Computed values

Crystal & Symmetry & Case & Method & Remark & Result \\
\hline
adsorbed XeF₂ on alpha-cristobalite SiO₂(101), 4.9 single SiOH/nm² & - & coverage 0.61 per nm², reacted: split into XeOHF (with OH from the surface, unbound) and F (on Si), 1 Xe-F bond opened & HSE06-D3//r²SCAN+rVV10 & the same calculation in r2SCAN+rVV10 missed its lab check; other products may be lower & reactive adsorption energy from the gas (negative if exothermic) -0.81 eV \\
orthorhombic HfSi₂ & #63 & cleavage along the (010) plane, C49 structure, axes c < a < b, with a stepped cut in a cell of 3.64 × 7.31 Å & RPBE on rescaled r²SCAN geometries & not checked against measurements & relaxed work of separation (both faces together, for the lowest structure found in r2SCAN) 2.85 J/m² \\